Simulation summary

O_i near Al$_{2}$O$_{3}$/As-terminated In$_{0.5}$Ga$_{0.5}$As(001), 0.4 Å into the In0.5Ga0.5As from interface 1, the upper As-terminated (001) face of In0.5Ga0.5As against Al2O3, bonded to 3 Al at charge 0, bonded to 3 Al at charge -2
functional: HISS
remark: one site in one model; the glass itself may hold the carrier; the defect moves or rebonds away from this site; its depth differs with its charge; the same calculation in HSE06 missed its lab check
transition level above valence band of In0.5Ga0.5As (-1/-2): 0.76 eV